indium aluminum selenide InAl2Se3 (C2/m, No. 12)
functional: DFT (PBEsol)
calculated electronic band gap: 1.39 eV

Cu4ZnCdGe2S4Te4 (P1)
functional: mTASK
calculated electronic band gap: 0.67 eV